DFT results

We ran TASK on Ca2TeF2 in P-3m1 and found that its electron effective mass is 0.75 electron masses.
When Bi2Ca2RbCs in P4mm is calculated with r2SCAN+D3(BJ), the electron effective mass is 0.19 electron masses.
When Ti2PbBaO6 in Amm2 is calculated with revTPSS (remark: doubtful), the electron effective mass is 0.73 electron masses.
When SnTiO3 in Amm2 (on the lattice of GeTiO3) is calculated with MS2, the electron effective mass is 0.87 electron masses.
We ran HSE06+D3(BJ) on CH7P7S4 in Pc and found that its electron effective mass is 1.87 electron masses.
When SnTl2Cl6 in Fm-3m is calculated with DFT-PBEsol, the electron effective mass is 0.42 electron masses.
We ran DFT-HSE06 on HfTiNi2Si2 in R3m and found that its electron effective mass is 0.56 electron masses.
When zircon-type LuVO4 in I41/amd (+1% uniaxial strain along [110]) is calculated with mBJ, the electron effective mass is 1.69 electron masses.
When SnPtSe3 in C2/m is calculated with rev-vdW-DF2, the electron effective mass is 0.24 electron masses.
We ran rVV10 on C6H2B2Cl2O4 in P-1 (at 1 GPa) (remark: doubtful: two programs disagree under rVV10) and found that its electron effective mass is 1.69 electron masses.
When kesterite ZnAg2SiS4 is calculated with DFT-PBEsol, the electron effective mass is 0.19 electron masses.
When C2H6Cl5TaS in Cmc21 is calculated with r2SCAN+D3(BJ) (remark: doubtful), the electron effective mass is 4.53 electron masses.
When rock-salt CaS in Fm-3m is calculated with DFT-r2SCAN, the electron effective mass is 0.42 electron masses.
When CS2 in P42/mnm is calculated with HSE06+D3, the electron effective mass is 1.53 electron masses.
We ran SCAN+rVV10 on FeC4N6 in P42/mnm and found that its electron effective mass is 5.21 electron masses.
We ran DFT-PBEsol on CuLiRbAs in P21/m ((001) plane strained biaxially by +3%, remaining dimensions unchanged) and found that its electron effective mass is 0.30 electron masses.